DFT results

Formula	Symmetry	System	Method	Remark	Net p spin on the atom (in its PAW sphere) [electrons]
monoclinic hafnia	P2$_1$/c	substitutional vanadium on the Hf site, charge 0, spin 1/2, about C1 symmetry, nucleus: O with 1 V at 1.88 Å and 2 Hf at 2.10 to 2.17 Å, 1.88 Å from the atom with the most spin	HSE06	-	-0.014
α-aluminum oxide	-	substitutional Ga on the Al site paired with substitutional Zn on the Al site, charge +1, spin 1, about C1 symmetry, nucleus: O with 3 Al at 1.88 to 1.98 Å and 1 Zn at 2.04 Å, 2.63 Å from the atom with the most spin	HSE06	HSE06, which gave the structure, may spread the hole too far	0.193
m-zirconium dioxide	-	substitutional Au on the Zr site, charge +2, spin 1/2, about C1 symmetry, nucleus: O with 1 Au at 2.01 Å and 2 Zr at 2.18 to 2.26 Å, 2.64 Å from the atom with the most spin	HSE06	-	0.034